Computed values

[r2SCAN+U] Sr4CoRe2O12 [R-3m]: field gradient Vzz (Co) = 10.6 ×10²¹ V/m², field gradient's asymmetry (Co) = 0.03, quadrupole coupling size (Co) = 107 MHz, highest NQR line (Co) = 23.0 MHz, field gradient Vzz (Re) = 3.86 ×10²¹ V/m², field gradient's asymmetry (Re) = 0.01
[r2SCAN] NaBaCrH₆ (sodium barium chromium hydride) [F4̄3m]: calculated band gap = 3.2 eV